DFT results

crystal, space group, functional, net magnetic moment [μB per atom]
CuMgPS4, I-4, r²SCAN, 0.00
Hf6Ba8O19, "P4/mmm, tetragonal", r²SCAN, 0.00